We ran DFT-r2SCAN on Cu2As (P4/nmm) and found that its temperature coefficient of resistivity at 300 K is 0.35 % per K, its specific electrical resistance at 77 K is 2.6 uOhm cm, its electrical resistivity ρ at 300 K of a 8 nm wire oriented along the most favourable of the three axes is 22 uOhm cm, its current-weighted MFP at 300 K is 8.0 nm, its τ_Drude (300 K) is 9.1 fs and its electronic contribution to the thermal conductivity at 300 K (Wiedemann–Franz law) is 54 W m-1 K-1.
When Y3Ir2In3 (P-62m) is calculated with PBEsol with spin–orbit coupling, the temperature coefficient of resistivity at 300 K is 0.34 % per K, the specific electrical resistance at 77 K is 14 uOhm cm, the electrical resistivity ρ at 300 K of a 8 nm wire oriented along the most favourable of the three axes is 54 uOhm cm, the current-weighted MFP at 300 K is 3.4 nm, the τ_Drude (300 K) is 6.5 fs and the electronic contribution to the thermal conductivity at 300 K (Wiedemann–Franz law) is 11 W m-1 K-1.